First-principles data

Compound, Case, Theory, Remark, "E_ads − E_ads(clean surface), positive if weaker [eV]"
SiH3 adsorbed on Rh(211) precovered with 3.7 Si per nm², 1.07 nm² cell, optB88-vdW//rev-vdW-DF2, the same calculation in rev-vdW-DF2 missed its lab check on clean surfaces; an adsorbed state may be short-lived; a bond is so stretched that an adsorbate may be little more than its pieces, 0.09
Si2Cl6 on Co/Si-terminated CoSi(100) with 13.7 preadsorbed Si atoms per nm², supercell area of 1.17 nm², rev-vdW-DF2, this method missed its lab check on clean surfaces; an adsorbed state may be short-lived; it binds differently on the clean surface, 1.13